DFT results

According to DFT-r2SCAN, monoclinic Pu2CeNaS4 in P2/m, #10 has a nearest-neighbour Pu–S distance of 2.84 Å, a nearest-neighbour Ce–S distance of 2.87 Å and a nearest-neighbour Na–S distance of 2.87 Å.